First-principles data

Within PBEsol, trigonal Al₅Nb (No. 164) (remark: without LO-TO splitting) is found to have an ω_max(Γ) of 362 1/cm.
Within SevenNet-l3i5 (machine-learned potential), WC-type NbN (P-6m2) (+1.5% biaxial strain in the (11-20) plane) (remark: without LO-TO splitting) is found to have an ω_max(Γ) of 513 1/cm.
Within MACE-MPA-0+D3(BJ) (machine-learned potential), orthorhombic CuAgSe (No. 63) (+3.6% shear strain between [001] and [100]) (remark: without LO-TO splitting) is found to have an ω_max(Γ) of 238 1/cm.
A sheet of WSe2 was studied in PBE (remark: without LO-TO splitting), where its ω_max(Γ) equals 300 1/cm.
Within SevenNet-l3i5 (machine-learned potential), tetragonal GaAuMn₆C₂ (No. 123) (remark: without LO-TO splitting) is found to have an ω_max(Γ) of 806 1/cm.
Within optB88-vdW, hexagonal SiSn (No. 186) (remark: without LO-TO splitting) is found to have an ω_max(Γ) of 342 1/cm.
Heusler ZnNi₂Ge (at 3 GPa) was studied in r2SCAN (remark: without LO-TO splitting), where its ω_max(Γ) equals 227 1/cm.
Within PET-OMat-S (machine-learned potential), Cs3RbCl4 (Cmmm) (remark: without LO-TO splitting) is found to have an ω_max(Γ) of 138 1/cm.
Within PBEsol, a 2D sheet of SnSe₂ (+6% biaxial strain in its plane) (remark: without LO-TO splitting) is found to have an ω_max(Γ) of 231 1/cm.
Within PBE, orthorhombic ZrAg₂SrSe₄ (No. 35) (remark: without LO-TO splitting) is found to have an ω_max(Γ) of 228 1/cm.
cubic Ba₃GeS₄ (No. 221) was studied in optB88-vdW (remark: without LO-TO splitting), where its ω_max(Γ) equals 210 1/cm.
orthorhombic In₂NAs (No. 31) (+3.6% biaxial strain in the (001) plane, other dimensions held) was studied in MACE-MPA-0 (machine-learned potential) (remark: without LO-TO splitting), where its ω_max(Γ) equals 434 1/cm.
Within PBE+rVV10L, rock-salt PbSe (No. 225) (-1% biaxial strain in the (001) plane) (remark: without LO-TO splitting) is found to have an ω_max(Γ) of 61 1/cm. Measurements on unstrained PbSe (NaCl type, Fm-3m) find a zone-centre TO phonon of 44 cm⁻¹ (77 K).
Within PET-OMat-S (machine-learned potential), hexagonal ZrBaTe₃ (No. 194) (remark: without LO-TO splitting) is found to have an ω_max(Γ) of 220 1/cm.
Within Tersoff (force field), orthorhombic GeSi₅ (No. 44) (at 2 GPa) (remark: without LO-TO splitting) is found to have an ω_max(Γ) of 546 1/cm.
Within WC, tetragonal CuKH₃ (No. 140) (remark: doubtful: the cells may differ in a second way, such as a distortion that only some of them made, so their differences needn't come from the stated change; without LO-TO splitting) is found to have an ω_max(Γ) of 1520 1/cm.